{"compound": "SiCl3N(CH3)2 adsorbed on Ni-terminated δ-Ni2Si(100) (axes b < a < c)", "method": "detailed balance with unit sticking on rev-vdW-DF2", "remark": "this method missed its lab check on binding energies", "log10 of the desorption rate constant in s⁻¹ (200 °C)": 4.2, "log10 of the desorption rate constant in s⁻¹ (300 °C)": 6.7, "log10 of the desorption rate constant in s⁻¹ (400 °C)": 8.4}
{"compound": "MoCl3/Mo5Si3(110) (Si-terminated)", "method": "detailed balance with unit sticking on r2SCAN+rVV10//rev-vdW-DF2", "remark": "the same calculation in rev-vdW-DF2 missed its lab check on binding energies", "log10 of the desorption rate constant in s⁻¹ (200 °C)": -31.4, "log10 of the desorption rate constant in s⁻¹ (300 °C)": -22.7, "log10 of the desorption rate constant in s⁻¹ (400 °C)": -16.6}
{"compound": "TiI4 on the Si-terminated C49-TiSi2(021) surface (a < c < b)", "method": "detailed balance with unit sticking on rev-vdW-DF2", "remark": "this method missed its lab check on binding energies; the surface itself rearranges", "log10 of the desorption rate constant in s⁻¹ (200 °C)": -2.6, "log10 of the desorption rate constant in s⁻¹ (300 °C)": 1.0, "log10 of the desorption rate constant in s⁻¹ (400 °C)": 3.4}
{"compound": "AlH2Br adsorbed on Al-terminated γ-TiAl(110)", "method": "detailed balance with unit sticking on rev-vdW-DF2", "remark": "this method missed its lab check on binding energies; a bond is so stretched that an adsorbate may be little more than its pieces", "log10 of the desorption rate constant in s⁻¹ (200 °C)": -5.1, "log10 of the desorption rate constant in s⁻¹ (300 °C)": -1.2, "log10 of the desorption rate constant in s⁻¹ (400 °C)": 1.5}
{"compound": "BH2OH adsorbed on Ru(0001)", "method": "detailed balance with unit sticking on RPBE//rev-vdW-DF2", "remark": "the same calculation in rev-vdW-DF2 missed its lab check on binding energies", "log10 of the desorption rate constant in s⁻¹ (200 °C)": 2.9, "log10 of the desorption rate constant in s⁻¹ (300 °C)": 5.4, "log10 of the desorption rate constant in s⁻¹ (400 °C)": 7.1}
{"compound": "SiBr4 adsorbed on Si-terminated ZrSi2(021) (axes c < a < b)", "method": "detailed balance with unit sticking on rev-vdW-DF2", "remark": "this method missed its lab check on binding energies", "log10 of the desorption rate constant in s⁻¹ (200 °C)": 11.9, "log10 of the desorption rate constant in s⁻¹ (300 °C)": 12.7, "log10 of the desorption rate constant in s⁻¹ (400 °C)": 13.1}
{"compound": "N2H4/Mo(110) adsorption system", "method": "detailed balance with unit sticking on optB88-vdW//rev-vdW-DF2", "remark": "the same calculation in rev-vdW-DF2 missed its lab check on binding energies", "log10 of the desorption rate constant in s⁻¹ (200 °C)": -0.4, "log10 of the desorption rate constant in s⁻¹ (300 °C)": 2.6, "log10 of the desorption rate constant in s⁻¹ (400 °C)": 4.7}
{"compound": "adsorbed CH3C(CH2)CH3 on Al/Ni-terminated NiAl(110)", "method": "detailed balance with unit sticking on rev-vdW-DF2", "remark": "this method missed its lab check on binding energies", "log10 of the desorption rate constant in s⁻¹ (200 °C)": 11.0, "log10 of the desorption rate constant in s⁻¹ (300 °C)": 11.7, "log10 of the desorption rate constant in s⁻¹ (400 °C)": 12.2}
{"compound": "SiBr2Cl2 adsorbed on Mo/Si-terminated tetragonal MoSi2(110)", "method": "detailed balance with unit sticking on r2SCAN+rVV10//rev-vdW-DF2", "remark": "the same calculation in rev-vdW-DF2 missed its lab check on binding energies", "log10 of the desorption rate constant in s⁻¹ (200 °C)": -4.9, "log10 of the desorption rate constant in s⁻¹ (300 °C)": -1.1, "log10 of the desorption rate constant in s⁻¹ (400 °C)": 1.4}
{"compound": "MoOBr/β-Mo2N(001) (mixed Mo/N termination)", "method": "detailed balance with unit sticking on rev-vdW-DF2", "remark": "this method missed its lab check on binding energies", "log10 of the desorption rate constant in s⁻¹ (200 °C)": -44.1, "log10 of the desorption rate constant in s⁻¹ (300 °C)": -33.1, "log10 of the desorption rate constant in s⁻¹ (400 °C)": -25.4}
{"compound": "adsorbed HfCl3 on Hf/N-terminated HfN(100)", "method": "detailed balance with unit sticking on RPBE//rev-vdW-DF2", "remark": "the same calculation in rev-vdW-DF2 missed its lab check on binding energies", "log10 of the desorption rate constant in s⁻¹ (200 °C)": -8.0, "log10 of the desorption rate constant in s⁻¹ (300 °C)": -3.4, "log10 of the desorption rate constant in s⁻¹ (400 °C)": -0.3}
{"compound": "SiH3OC(CH3)(CHC(CH3)(O)) adsorbed on Co/Si-terminated CoSi2(110)", "method": "detailed balance with unit sticking on rev-vdW-DF2", "remark": "this method missed its lab check on binding energies; a lower, chelated state may have been missed; some starts fell apart, so it may be short-lived", "log10 of the desorption rate constant in s⁻¹ (200 °C)": 0.2, "log10 of the desorption rate constant in s⁻¹ (300 °C)": 3.5, "log10 of the desorption rate constant in s⁻¹ (400 °C)": 5.8}
{"compound": "AlHCl2/Al3Ta(110) (Al-terminated)", "method": "detailed balance with unit sticking on optB88-vdW//rev-vdW-DF2", "remark": "the same calculation in rev-vdW-DF2 missed its lab check on binding energies", "log10 of the desorption rate constant in s⁻¹ (200 °C)": -4.9, "log10 of the desorption rate constant in s⁻¹ (300 °C)": -1.1, "log10 of the desorption rate constant in s⁻¹ (400 °C)": 1.5}
{"compound": "O2* on mixed Ru/Si-terminated RuSi(110) (CsCl structure)", "method": "detailed balance with unit sticking on RPBE//rev-vdW-DF2", "remark": "the same calculation in rev-vdW-DF2 missed its lab check on binding energies", "log10 of the desorption rate constant in s⁻¹ (200 °C)": 8.8, "log10 of the desorption rate constant in s⁻¹ (300 °C)": 10.2, "log10 of the desorption rate constant in s⁻¹ (400 °C)": 11.1}
{"compound": "adsorbed acetylacetonato complex Ir(C2H4)2(acac) on Ir(211)", "system": "acac: acetylacetonate", "method": "detailed balance with unit sticking on rev-vdW-DF2", "remark": "this method missed its lab check on binding energies", "log10 of the desorption rate constant in s⁻¹ (200 °C)": -14.2, "log10 of the desorption rate constant in s⁻¹ (300 °C)": -8.2, "log10 of the desorption rate constant in s⁻¹ (400 °C)": -4.0}
{"compound": "CH2CCHCCH adsorbed on Si-terminated PtSi(011) (axes b < a < c)", "method": "detailed balance with unit sticking on optB88-vdW//rev-vdW-DF2", "remark": "the same calculation in rev-vdW-DF2 missed its lab check on binding energies", "log10 of the desorption rate constant in s⁻¹ (200 °C)": -15.6, "log10 of the desorption rate constant in s⁻¹ (300 °C)": -9.7, "log10 of the desorption rate constant in s⁻¹ (400 °C)": -5.5}